With r²SCAN+rVV10, we obtain for Sc2SbS (Pnma) a particle elongation (Gibbs–Wulff construction) of 1.05, a Wulff shape flatness of 1.03, a relative area of the most exposed facet family in the Wulff construction of 25 %, an average surface energy γ_avg of the Wulff particle of 1.13 J/m2, an E_f of a 5 nm nanoparticle of -1.459 eV/atom and a Wadell sphericity of the Wulff polyhedron of 0.96. With DFT-r2SCAN, we obtain for Zr6N (P-31m) a particle elongation (Gibbs–Wulff construction) of 1.13, a Wulff shape flatness of 1, a relative area of the most exposed facet family in the Wulff construction of 31 %, an average surface energy γ_avg of the Wulff particle of 1.794 J/m2, an E_f of a 5 nm nanoparticle of -0.283 eV/atom and a Wadell sphericity of the Wulff polyhedron of 0.96. With DFT-r2SCAN, we obtain for Mn2Ga5 (P4/mbm) a particle elongation (Gibbs–Wulff construction) of 1.111, a Wulff shape flatness of 1, a relative area of the most exposed facet family in the Wulff construction of 29 %, an average surface energy γ_avg of the Wulff particle of 1.05 J/m2, an E_f of a 5 nm nanoparticle of -0.026 eV/atom and a Wadell sphericity of the Wulff polyhedron of 0.95. Calculations on LiSn3 (I4/mmm) with r²SCAN+rVV10 yield a particle elongation (Gibbs–Wulff construction) of 1.05, a Wulff shape flatness of 1, a relative area of the most exposed facet family in the Wulff construction of 24 %, an average surface energy γ_avg of the Wulff particle of 0.481 J/m2, an E_f of a 5 nm nanoparticle of 0.015 eV/atom and a Wadell sphericity of the Wulff polyhedron of 0.98.